First-principles data

Fe18ReGe17 (P-62m) was studied in r2SCAN meta-GGA, where its lattice parameter along the a axis equals 8.607 angstrom and its cell parameter along the c axis equals 8.280 angstrom. Within r2SCAN meta-GGA, Ba2ZrCrO6 (Fm-3m, No. 225) is found to have a lattice parameter along the a axis of 8.102 angstrom. Within r2SCAN meta-GGA, CaHf2Ni9 (R-3m, No. 166) is found to have a lattice parameter along the a axis of 4.851 angstrom and a cell parameter along the c axis of 23.41 angstrom. Within DFT (PBEsol), a (110) surface slab of MgCo3Al2 (about 8 Å thick) is found to have a lattice parameter along the a axis of 4.040 angstrom, a length of lattice vector b of 8.738 angstrom, an average nearest-neighbour interatomic distance of 2.429 angstrom and a vertical distance between the top and bottom atoms of 6.756 angstrom.